## PH(NiPr2)⁻ formation by electron attachment to gas-phase PH2(NiPr2) with loss of a neutral hydrogen atom
r2SCAN-D4//ωB97X-D3(BJ) results
remark: not checked against measurements
reaction threshold energy from thermochemistry at 0 K: 2.33 eV

## gas-phase ion-pair formation e⁻ + PtCl2(cod) → PtCl(cod)⁺ + Cl⁻ + e⁻, cod: 1,5-cyclooctadiene
PBE0-D3(BJ)//ωB97X-D3(BJ) results
remark: not checked against measurements
reaction threshold energy from thermochemistry at 0 K: 6.79 eV

## gas-phase dissociative electron attachment e⁻ + BCl2(iPr-amd) → BCl2 + iPr-amd⁻, iPr-amd: N,N'-diisopropylacetamidinato
r2SCAN-D4//ωB97X-D3(BJ) results
remark: not checked against measurements
reaction threshold energy from thermochemistry at 0 K: 3.20 eV

## electron-impact ion-pair formation from gas-phase GeCl3(O2CH) giving GeCl2(O2CH)⁺ and Cl⁻
CCSD(T)//ωB97X-D3(BJ) results
remark: not checked against measurements
reaction threshold energy from thermochemistry at 0 K: 7.86 eV

## gas-phase dissociative electron attachment e⁻ + NiCp(OH) → NiCp⁻ + OH
CCSD(T)//ωB97X-D3(BJ) results
remark: not checked against measurements; a ground state's spin is unsure
reaction threshold energy from thermochemistry at 0 K: 3.37 eV

## gas-phase dissociative electron attachment e⁻ + As(NH2)(OtBu)2 → As(NH2)(OtBu)⁻ + OtBu
PBE0-D3(BJ)//ωB97X-D3(BJ) results
remark: not checked against measurements
reaction threshold energy from thermochemistry at 0 K: 2.34 eV

## the gas-phase dissociative electron attachment e⁻ + VO(OEt)3 → V(OEt)3⁻ + O
PBE0-D3(BJ)//ωB97X-D3(BJ) results
remark: not checked against measurements
reaction threshold energy from thermochemistry at 0 K: 5.11 eV

## gas-phase dissociative electron attachment e⁻ + Sc(iPr)Cl2 → Sc(iPr)Cl + Cl⁻
ωB97M-V//ωB97X-D3(BJ) results
remark: not checked against measurements
reaction threshold energy from thermochemistry at 0 K: 1.77 eV

## gas-phase dipolar dissociation e⁻ + CoCl(CO)3 → CoCl(CO)2⁻ + CO⁺ + e⁻
CCSD(T)//ωB97X-D3(BJ) results
remark: not checked against measurements; some of this molecule's thresholds have a large triples correction; a ground state's spin is unsure
reaction threshold energy from thermochemistry at 0 K: 13.00 eV

## gas-phase dissociative ionization e⁻ + Mg(OiPr)2 → Mg(OiPr)⁺ (rearranged) + OiPr + 2 e⁻
B2GP-PLYP-D3(BJ)//ωB97X-D3(BJ) results
remark: not checked against measurements
reaction threshold energy from thermochemistry at 0 K: 11.28 eV

## the gas-phase dissociative ionization e⁻ + InMe2(iPr-amd) → InMe2 + iPr-amd⁺ (rearranged) + 2 e⁻, iPr-amd: N,N'-diisopropylacetamidinato
r2SCAN-D4//ωB97X-D3(BJ) results
remark: not checked against measurements
reaction threshold energy from thermochemistry at 0 K: 9.20 eV

## the gas-phase dissociative ionization e⁻ + Sc(NH2)(OEt)2 → Sc(NH2)(OEt) + OEt⁺ (rearranged) + 2 e⁻
r2SCAN-D4//ωB97X-D3(BJ) results
remark: not checked against measurements
reaction threshold energy from thermochemistry at 0 K: 11.24 eV